compound	space group	case	functional	remark	B_0 [GPa]	experimental value
Ag	Fm-3m	-	r²SCAN	-	105	bulk modulus 104 GPa (fcc)
Mn2Fe3Pt5	P4/mmm	-	r²SCAN	not the ground state	200	-
rhombohedral Ir₃Al₃Si	R3̄m	constrained to the Co₃Al₃Si lattice	PET-OMat-S (machine-learned potential)	-	426	-
cubic Be₃HgSe₄	P4̄3m	-	HSE	-	72	-
monoclinic Sr₄Ni₃PtIn₄	Pm	-	MACE-MPA-0 (machine-learned potential)	-	47	-
tetragonal TiFeNi₂	I4/mmm	constrained to the TiFePt₂ lattice	EAM (force field)	-	73	-
rhombohedral KLuTe₂	R3̄m	constrained to the KGdTe₂ lattice	GGA-PBEsol	-	25	-
orthorhombic TlNa₄Cl₅	Immm	-	vdW-DF-cx	-	24	-
orthorhombic ZrPt₂	Immm	-	GGA-PBEsol	-	206	-
hexagonal LiNbTe₂	P6₃/mmc	-	PET-MAD-S 1.6 (machine-learned potential)	-	51	-
tetragonal La₂GdAg	I4/mmm	-	PET-OMat-S (machine-learned potential)	-	34	-
hexagonal NbIr₂	P6/mmm	-	HSE	-	305	-